- Cs2Na2HgP2 (cesium sodium mercury phosphide) (R-3m, No. 166): BLYP+D3(BJ) electron effective mass 0.34 electron masses
- YBS3 (C2/m, No. 12): r2SCAN calculated band gap 1.85 eV